Computed values

tetragonal Au₂Ni(110) (#139), 4.0-Å-thick slab
functional: PBEsol
theoretical energy gap: 0.00 eV

orthorhombic B₂Ir₃ (#43)
functional: r2SCAN+SOC
E_form: -0.19 eV atom⁻¹

orthorhombic Ag₃Cl₄F₂ (#44)
functional: r2SCAN+D4
electronic DOS in a window of about ±0.4 eV centered on the Fermi energy: 0.640 states/eV per atom

NbWS4 (R3m), neutral Nb-on-W antisite (site 1 of 2), 36-atom cell
functional: rVV10
electronic DOS in a window of about ±0.4 eV centered on the Fermi energy: 0.482 states/eV per atom

ZrIrCuAl (F-43m), (110) surface, 4.4 Å film
functional: MS1
remark: doubtful: it includes the strain energy of another functional's geometry
γ_surf: 1.70 J/m²

triclinic Pb₇S₂Se₂Te₃ (#2), neutral lead-on-selenium antisite (PbSe), 28-atom supercell
functional: SOGGA
theoretical electronic gap between occupied and empty levels: 0.000 eV

hexagonal GaO₃V(10-10) (#194), 10.9-Å-thick slab
functional: r2SCAN
conduction band minimum below the vacuum level: 4.15 eV

rhombohedral GeIn₄Se₈Sn (#160), neutral indium vacancy (VIn) (4-fold site), 28-atom supercell
functional: PBEsol
electronic DOS in a window of about ±0.4 eV centered on the Fermi energy: 0.173 states/eV per atom

orthorhombic AsSbTe₃ (#62), two-dimensional (2D) nanosheet, N = 3 layers
functional: r2SCAN+D3(BJ)
theoretical Eg (direct): 0.822 eV

monoclinic CoSiTi(010) (#11), 3.6-Å-thick slab
functional: vdW-DF2
WF: 3.72 eV

trigonal HInSnSr (#156)
functional: rSCAN
theoretical energy gap: 0.66 eV

tetragonal F₆MgMnRb₂ (#123)
functional: PBEsol+U
remark: not the ground state
net magnetic moment μ: 0.50 Bohr magnetons per atom

tetragonal PSiTa(100) (#129), 5.1-Å-thick slab
functional: PBEsol
electronic DOS in a window of about ±0.2 eV centered on the Fermi energy: 0.834 states/eV per atom

A15 Cr₃Ge, substitutional magnesium on the germanium site (MgGe), 1 out of 8
functional: PBEsol
energy of substitution: 2.68 eV

AuRhGeSe4 (Imma)
functional: HSE06
volume per atom: 21.4 Å³/atom

M-type GdTaO4 (C2/c)
functional: DD-r2SCANH
theoretical largest energy gap near the Fermi level: 6.250 eV
theoretical electronic gap between occupied and empty levels: 6.250 eV
largest local spin magnetic moment μ_spin: 6.954 μB

orthorhombic As₂Ga₃P(110) (#20), 15.9-Å-thick slab
functional: WC
conduction band minimum below the vacuum level: 3.96 eV

hexagonal BiFrZn(11-20) (#187), 11.7-Å-thick slab
functional: PBEsol
γ_surf: 0.29 J/m²

orthorhombic InMn₃Ti₅ (#44)
functional: r2SCAN
remark: doubtful: it includes the strain energy of another functional's geometry
enthalpy of mixing ΔH_mix from the I4/mmm end members Ti₈In and Mn₈In: -208.1 meV per atom

tetragonal AlPd₂ScSr (#119), substitutional tin on the aluminum site (SnAl), 1 out of 5
functional: PET-OMAD-S (machine-learned potential)
energy of substitution: -0.20 eV

cubic Cu₂O(311) (#224), 7.6-Å-thick slab
functional: HISS
remark: doubtful: it includes the strain energy of another functional's geometry
γ_surf: 1.58 J/m²

cubic SnTi₃ (#221)
functional: rev-vdW-DF2
electronic DOS in a window of about ±0.4 eV centered on the Fermi energy: 1.528 states/eV per atom

monoclinic Al₂Na₄Sc₂Se₃Te₅ (#8)
functional: PET-OMat-S (machine-learned potential)
bulk modulus B: 34 GPa

NaSr3PbB3N6 (R-3m)
functional: r2SCAN
θD from the mean sound velocity: 401.9 K

tetragonal GeSY(100) (#139), 3.7-Å-thick slab
functional: HSE06
electronic DOS in a window of about ±0.2 eV centered on the Fermi energy: 0.457 states/eV per atom

monoclinic As₂In₅Sb₃(010) (#8), 6.7-Å-thick slab
functional: EV93
ionisation energy: 4.42 eV

rhombohedral PbS₂Sn (#166), neutral sulfur-on-tin antisite (SSn), 32-atom supercell, elemental reference states
functional: LDA
remark: doubtful: it includes the strain energy of another functional's geometry
formation energy E_f: 2.09 eV

trigonal Bi₂La₃Te(11-20) (#164), 9.2-Å-thick slab
functional: HSE06
WF: 3.16 eV

orthorhombic Cd₃O₈Sn₂Zn (#44), neutral zinc-on-cadmium antisite (ZnCd) (6-fold site), 28-atom supercell
functional: HSE06
theoretical largest energy gap near the Fermi level: 2.001 eV
theoretical electronic gap between occupied and empty levels: 2.001 eV

triclinic CuLi₅S₈Sb₂ (#1)
functional: HSE06
theoretical energy gap: 2.36 eV

orthorhombic PdS₄U₂ (#43)
functional: PBEsol+SOC
remark: doubtful: the moment doesn't fit the electron count, so bands are partly filled on this k-mesh
largest local spin magnetic moment μ_spin: 1.615 μB
magnitude of the largest atomic orbital magnetic moment: 2.099 μB

triclinic Cu₄Mg₂S₂SbSi₂Te₅ (#1), near pair
functional: MS-B86bl
remark: doubtful: it includes the strain energy of another functional's geometry
pair interaction energy E_int (negative values indicate attraction): -0.308 eV